Calculations on Na₂FrAsS₄ [I4̄2m] with HSE06 yield a calculated band gap of 3.31 eV.
Calculations on HfMgN₂ [Fdd2] with r²SCANh yield a median energy of the optical transitions of 7.623 eV.